Simulation summary

compound	symmetry	system	functional	remark	lattice strain perpendicular to the (0001) planes [%]
rhombohedral Co₃Cu₄	R3̄m, no. 166	+2% biaxial strain in the (0001) plane	PBEsol	-	-1.232
CoNi3Al4	R-3m	-1.5% biaxial strain in the (0001) plane	PBEsol	-	0.861
trigonal Sn₃PtSe₈	P3̄m1, no. 164	+2% biaxial strain in the (0001) plane	rev-vdW-DF2	-	-2.968
hexagonal CrNbS₄	P6̄m2, no. 187	-2.4% biaxial strain in the (0001) plane	rVV10	doubtful	0.962
CdHgZn3S5	R3m	+0.8% biaxial strain in the (0001) plane	r2SCAN	-	-0.541
hexagonal Ti₃Al₃C₅	P6₃/mmc, no. 194	-1% biaxial strain in the (0001) plane	r2SCAN	-	0.492
hexagonal TiCoSi	P6̄2m, no. 189	-4.5% biaxial strain in the (0001) plane	PBEsol	-	4.240
trigonal W₃TaS₄Se₄	P3m1, no. 156	-0.8% biaxial strain in the (0001) plane	PBE+D3(BJ)	-	0.248
trigonal HfMoN₂	P3̄m1, no. 164	-3% biaxial strain in the (0001) plane	PBE	-	1.500
rhombohedral CoBi₂GeO₆	R3, no. 146	-2.25% biaxial strain in the (0001) plane	LDA	-	2.670
Sc4InN5	R-3m	+1% biaxial strain in the (0001) plane	r2SCAN	-	-0.440
rhombohedral Bi₂Te₃	R3̄m, no. 166	-0.75% biaxial strain in the (0001) plane	PBE+D3(BJ)	-	0.792